Simulation summary

- CrNi<sub>5</sub> (Amm2): r²SCAN Drude plasma frequency 2.99 eV, √⟨v_F²⟩ 1.65 ×10⁵ m/s, ρ<sub>0λ</sub> product 11.0 ×10⁻¹⁶ Ω m², minimum plasma frequency 2.81 eV, ω<sub>p</sub>,max 3.14 eV, resistivity × MFP along the best axis 9.38 ×10⁻¹⁶ Ω m²